## SrCaLa2Ag2Te6 (Pm, no. 6)
PET-OMat-S+D3(BJ) (machine-learned potential) results
polycrystalline shear wave velocity: 1.824 km s⁻¹
Debye temperature (elastic): 192.2 K

## Mg3BeC4N8 (I222, no. 23)
PET-OMat-S (machine-learned potential) results
polycrystalline shear wave velocity: 3.121 km s⁻¹
Debye temperature (elastic): 447.0 K

## Hf2ZrScAl6 (C2, no. 5)
PET-OMat-S (machine-learned potential) results
polycrystalline shear wave velocity: 3.279 km s⁻¹
Debye temperature (elastic): 408.5 K

## Y4Hf2As5P (Cm, no. 8)
PET-OMat-S (machine-learned potential) results
polycrystalline shear wave velocity: 2.876 km s⁻¹
Debye temperature (elastic): 336.4 K

## Fe2Co2Pd4As3P (Fmm2, no. 42)
DFT (r2SCAN) results
polycrystalline shear wave velocity: 2.264 km s⁻¹
Debye temperature (elastic): 319.2 K

## Ca8BiSbTe4Br2 (C222, no. 21)
PET-MAD-S 1.6+D3(BJ) (machine-learned potential) results
polycrystalline shear wave velocity: 2.394 km s⁻¹
Debye temperature (elastic): 250.3 K

## Ti2TaSiGe5 (C2)
DFT (r2SCAN) results
polycrystalline shear wave velocity: 3.824 km s⁻¹
Debye temperature (elastic): 502.7 K

## Cd2AlIn3O8 (R-3m, no. 166)
DFT (PBEsol) results
polycrystalline shear wave velocity: 2.795 km s⁻¹
Debye temperature (elastic): 397.8 K

## Cs2MgCdSbAs (I212121, no. 24)
PET-OMat-S (machine-learned potential) results
polycrystalline shear wave velocity: 1.542 km s⁻¹
Debye temperature (elastic): 154.5 K

## TaNb5 (F-43m, no. 216)
MACE-MPA-0 (machine-learned potential) results
polycrystalline shear wave velocity: 2.070 km s⁻¹
Debye temperature (elastic): 261.9 K

## ordered Pt3Si0.25Ge0.75 (Cm, no. 8)
PET-OMat-S (machine-learned potential) results
polycrystalline shear wave velocity: 1.590 km s⁻¹
Debye temperature (elastic): 214.4 K

## Pt3Ni5 (P4/mmm, no. 123)
DFT (PBEsol) results
polycrystalline shear wave velocity: 2.642 km s⁻¹
Debye temperature (elastic): 381.5 K

## Ti2Os3RuSi2 (Pn-3m)
PET-OMAD-S (machine-learned potential) results
polycrystalline shear wave velocity: 3.189 km s⁻¹
Debye temperature (elastic): 446.8 K

## LaYSc2Cu4O8 (C2/m, no. 12)
MACE-MPA-0 (machine-learned potential) results
polycrystalline shear wave velocity: 2.683 km s⁻¹
Debye temperature (elastic): 363.5 K

## Ba2Sr4N3H3 (C2/m, no. 12)
DFT (PBEsol) results
polycrystalline shear wave velocity: 2.270 km s⁻¹
Debye temperature (elastic): 276.9 K

## Pb2Sb2O4ICl (Amm2)
DFT (r2SCAN) results
polycrystalline shear wave velocity: 1.756 km s⁻¹
Debye temperature (elastic): 211.3 K

## Ga5N2P3 (Imm2, no. 44)
DFT (PBEsol) results
polycrystalline shear wave velocity: 3.634 km s⁻¹
Debye temperature (elastic): 475.0 K

## Ta8VMo3 (I4mm, no. 107)
MACE-MPA-0 (machine-learned potential) results
polycrystalline shear wave velocity: 1.990 km s⁻¹
Debye temperature (elastic): 259.2 K

## Sr2Pd4BiSb (C2/c, no. 15)
PET-OMat-S (machine-learned potential) results
polycrystalline shear wave velocity: 1.481 km s⁻¹
Debye temperature (elastic): 169.6 K

## TaTiCo3Ru3 (Pm, no. 6)
SevenNet-0 (machine-learned potential) results
polycrystalline shear wave velocity: 2.015 km s⁻¹
Debye temperature (elastic): 286.9 K

## InGaSSe (P2/m)
DFT (PBEsol) results
polycrystalline shear wave velocity: 1.862 km s⁻¹
Debye temperature (elastic): 214.6 K

## Co4Zn4Sn2SiGe (Imm2, no. 44)
MACE-MPA-0 (machine-learned potential) results
polycrystalline shear wave velocity: 2.666 km s⁻¹
Debye temperature (elastic): 354.0 K

## IrCoRhAl4 (Amm2, no. 38)
MACE-MPA-0 (machine-learned potential) results
polycrystalline shear wave velocity: 3.376 km s⁻¹
Debye temperature (elastic): 459.9 K

## CsRbNa2Cu2P2 (Pm, no. 6)
DFT (PBEsol) results
polycrystalline shear wave velocity: 1.722 km s⁻¹
Debye temperature (elastic): 191.4 K